- Nb5WC3N3 (space group No. 156): MS0 energy of formation -0.67 eV/atom
- Y5AsSb4 (space group No. 139): PBEsol+U density of states within about 0.2 eV of the Fermi level 0.143 states/eV per atom